Simulation summary

| Formula | Space group | Case | Method | Remark | Result |
|---|---|---|---|---|---|
| ScIn2AlN4 | Amm2 | Zr dopant on a Sc site, on 1 of 4 sublattice sites | hybrid DFT (HSE06) | - | computed width of the largest electronic gap close to E_F 2.144 eV; computed E_LUMO − E_HOMO 0.000 eV |
| Pb5SnS5Te | P3m1 | - | rVV10 | - | DOS within ~0.4 eV of E_F 0.052 states/eV per atom |
| PtPd5 | C2/m | neutral interstitial H atom, 36-atom simulation cell | DFT (r2SCAN) | - | max. displacement of host atoms 0.044 Å |
| MoAl5 | P6322 | Be substituting for Al (site 1 of 3), 1 in 40 | r2SCAN+SOC | - | DOS within ~0.4 eV of E_F 0.187 states/eV per atom |
| A15 Cr3Ir | - | Co dopant on an Ir site, doped with 25% cobalt | DFT (r2SCAN) | - | DOS within ~0.4 eV of E_F 1.246 states/eV per atom |
| WMoC | Pca21 | - | PET-MAD-S 1.6 (machine-learned potential) | - | lowest ω_opt(Γ) (< 0 if imaginary) 100.2 cm^-1 |
| GdPdSb | P63mc | - | BEEF-vdW | - | DOS within ~0.2 eV of E_F 0.668 states/eV per atom; spin polarization near the Fermi level -71.79 %; largest local magnetic moment (spin contribution) 6.765 Bohr magnetons |
| Pb3S2Br2 (110) | C2/m | film thickness 8.0 Å | sX-LDA | - | E_vac − E_CBM 3.56 eV |
| Au6Sn2Bi (001) | C2/c | film thickness 3.5 Å | r2SCAN+D3(BJ) | - | DOS within ~0.2 eV of E_F 0.464 states/eV per atom |
| SrAu2SnS4 | I222 | - | HSE03 | - | computed minimum direct band gap 2.123 eV |
| InAl3Ga2Te3Se3 | Cm | - | rev-vdW-DF2 | - | InGa5Te3Se3–InAl5Te3Se3 mixing energy (Cm endmembers as reference) -4.848 meV per atom |
| YbNi2P2 (100) | I4/mmm | film thickness 11.5 Å | DFT (r2SCAN) | - | work function Φ 4.01 eV |
| Sr2Cu4ZnSi3 | C222 | As substituting for Si (4-fold site), 1 in 9 | r2SCAN+SOC | - | DOS within ~0.4 eV of E_F 0.389 states/eV per atom |
| Ag4Pd2InSb | Immm | - | DFT (PBEsol) | - | computed E_gap 0.00 eV |
| Hf3Mn2Fe (110) | P4/mmm | film thickness 8.8 Å | WC | - | work function Φ 3.98 eV |
| MgS (10-10) | P63mc | film thickness 3.5 Å | HSE06@PBE | - | VBM depth below vacuum 5.44 eV |
| Tl4ZrTe4 (110) | C2/m | film thickness 12.1 Å | r2SCAN+rVV10 | doubtful: it includes the strain energy of another functional's geometry | surface energy σ 0.43 J/m² |
| Ba2P7Br | P21/m | neutral P vacancy (site 3 of 5), 40-atom simulation cell | v2-sregTM | - | total spin moment m_s of the cell 1.044 Bohr magnetons; largest local magnetic moment (spin contribution) 0.094 Bohr magnetons |
| Sn2SbSe4 (100) | Fdd2 | film thickness 10.4 Å | hybrid DFT (HSE06) | - | computed E_gap 0.00 eV |
| Ba4SrAu2O8 | I4/mmm | neutral Ba interstitial, 30-atom cell | r2SCAN0 | - | computed E_LUMO − E_HOMO 2.005 eV; total spin moment m_s of the cell 2 Bohr magnetons; largest local magnetic moment (spin contribution) 0.493 Bohr magnetons |
| Zr4FeGa (110) | P4/mcc | film thickness 4.6 Å | r2SCAN+rVV10 | - | computed E_gap 0.00 eV |
| MgLaSn2 | I-42m | Cd dopant on a Mg site, on 1 of 8 sublattice sites | DFT (PBEsol) | - | DOS within ~0.4 eV of E_F 0.335 states/eV per atom |
| Sc2Co3Pt | P63/mmc | - | HISS | - | DOS within ~0.4 eV of E_F 0.374 states/eV per atom; spin polarization near the Fermi level -17.62 %; largest local magnetic moment (spin contribution) 1.855 Bohr magnetons |
| PtNi2B | Cmcm | - | PET-OMat-S (machine-learned potential) | - | cell volume per atom 10.7 Å³ per atom |